AgBe2AlTe4 [I-4, no. 82]
functional: HSE06
calculated least direct gap: 2.36 eV